Within r2SCAN, CrGe [P6/mmm] (remark: doubtful: the reference from which the result counts may be unsound) is found to have a formation enthalpy of 0.14 eV atom⁻¹.